First-principles data

Crystal	Symmetry	Case	Method	Remark	Result	expt.
Ba5Mg intermetallic	P4/mmm	-	DFT-r2SCAN	-	out-of-plane (c-axis) ρλ product 63.51 10⁻¹⁶ Ω m²	-
Fr4CuBr3	Cmmm	-	DFT-PBEsol	-	ΔHf -1.2 eV/atom	-
scandium magnesium antimonide ScMg2Sb	P4/mmm	-	PET-OMAD-S (machine-learned potential)	-	cell volume per atom 22 Å^3/atom	-
scandium germanide Sc2Ge	P4/nmm	-	PET-MAD-S 1.6 (machine-learned potential)	-	lowest optical phonon frequency at Γ (imaginary shown as negative) 115.5 cm-1	-
molybdenum titanium silicide Mo2TiSi3	Amm2	-0.75% axial strain in the [010] direction	MS-PBEl	-	cell volume per atom 14 Å^3/atom	-
BaPdZn2 intermetallic	R-3m	(0001) biaxial strain, ε∥ = +3.6%, ε⊥ = 0	DFT-HSE06	-	lowest optical phonon frequency at Γ (imaginary shown as negative) 42.61 cm-1	-
CaRuAl2	P4/mmm	-	DFT-r2SCAN	-	ΔHf -0.5 eV/atom	-
Mg2V2I3Br5	Cm	-	rVV10	not the ground state	ΔHf -1.3 eV/atom	-
montroydite (HgO)	Pnma	+3.38% shear strain between [100] and [001]	HSE06+BSE	-	binding energy E_bind of the lowest momentum-direct exciton 0.526 eV	-
Sn7Pb intermetallic	P-43m	-	DFT-PBEsol	-	B0 40 GPa	-
Hg6S2Te3Se	Cm	-	DFT-HSE06	-	cell volume per atom 31 Å^3/atom	-
monoclinic wolframite-type CuWO4	P2/c	+1% biaxial strain in the (010) plane	vdW-DF-cx	not the ground state; doubtful: the run may have ended in a false, metastable or unconverged electronic or spin state	magnetic moment per atom 0.0 μ_B/atom	-
zirconium molybdenum silicide ZrMoSi2	P2_1/m	-	DFT-PBEsol	-	lowest optical phonon frequency at Γ (imaginary shown as negative) 135.4 cm-1	-
magnesium thallium sulfide MgTl2S4	R-3m	-	r2SCAN+D3(BJ)	-	electron effective mass 0.13 m_0	-
In3SbSe2	I4/mmm	+2.4% axial strain in the [110] direction	DFT-PBEsol	-	density of states within about 0.2 eV of the Fermi energy 0.328 states/eV per atom; strain energy per atom 3.693 meV atom⁻¹; longitudinal stress in uniaxial tension (+) or compression (−) 1.905 GPa	-
RbAsSe3	Immm	-	DFT-HSE06	-	crystallographic density Dx 3.793 g/cm3; average nearest-neighbor distance ⟨dNN⟩ 2.580 Å; a-axis lattice constant 7.533 Å; lattice constant b 9.151 Å; c-axis length 10.09 Å; average distance between As and its 4 nearest neighbours 2.328 Å	-
francium rhodium fluoride FrRhF6	R-3	-	DFT-PBEsol	-	magnetic moment per atom 0.2 μ_B/atom	-
Nb2VAu2 intermetallic	I4/mmm	-	LAK	-	cell volume per atom 18 Å^3/atom	-
cubic GaN	-	[110]–[001] shear strain: +1.5%	HSE06+BSE	-	refractive index n at 589 nm with electron-hole interaction 2.549	unstrained GaN (sphalerite, F-43m): refractive index = 2.3 (298 K, average between LO phonon and gap (n infinity))
ordered TiPtS1.5Se2.5	Pm	-	rVV10	-	a-axis lattice constant 6.302 Å; lattice constant b 3.640 Å; c-axis length 11.23 Å; crystallographic density Dx 6.298 g/cm3; average nearest-neighbor distance ⟨dNN⟩ 2.501 Å; β angle of the conventional unit cell 90.03 degrees	-
La2SeO	P4/mmm	-	DFT-PBEsol	doubtful: the cell and its end members may not have kept one structure	enthalpy of mixing ΔH_mix from the Fm-3m end members LaSe and LaO 385.4 meV atom⁻¹	-
ordered Mg0.25Hg0.125Zn0.625Te	P3m1	-	PBEsol+D3(BJ)	-	theoretical Eg 0.9 eV	-
ordered ScInSe2.5S0.5	Cm	-	rVV10	-	average nearest-neighbor distance at the 6-coordinate Sc site 2.743 Å	-
AgCuBr6	P312	-	DFT-r2SCAN	-	ΔHf -0.2 eV/atom	-